Computed values

formula; case; method; tensile stress at 18% strain [GPa]; tensile stress at 21% strain [GPa]; tensile stress at 24% strain [GPa]; tensile stress at 27% strain [GPa]; tensile stress at 27.75% strain [GPa]; tensile stress at 28.5% strain [GPa]
W substituting for Cu at the Σ5 (210)[001] symmetric tilt grain boundary in fcc Cu; one W atom per 0.14 nm² of boundary, pulled along its normal at 0 K with the lateral lattice held, 30-site bicrystal 3.6 Å across at its narrowest with boundaries 12 Å apart, strain counted from the clean bicrystal's length, tension positive; DFT (PBEsol); 21.5; 22.5; 22.9; 23.0; 23.0; 22.8